Simulation summary

[r²SCAN+rVV10] NiTa₂Te₇ (space group C2/m, #12): E_f = -0.34 eV per atom
[r²SCAN] Pt₂Ca₂Sr₃ (space group C2/m, #12): E_f = -0.65 eV per atom